First-principles data

1. Ba2AuCuAs2 [P-6m2, #187]: r2SCAN+D3(BJ) DOS within ~0.2 eV of EF 0.082 states/eV per atom
2. UFeSe3 [Cmcm, #63]: LDA DOS within ~0.2 eV of EF 1.737 states/eV per atom, spin polarisation near the Fermi level 91.17 %, highest spin moment of any atom 1.790 μ_B